Simulation summary

Task: estimate the optB88-vdW result for Y2PbTiO6 [R32].
Answer: lowest zone-center optical phonon frequency (negative if imaginary) -282.0 cm-1

Task: estimate the DFT-PBEsol result for Sr3O2Se [I4/mmm].
Answer: lowest zone-center optical phonon frequency (negative if imaginary) -103.9 cm-1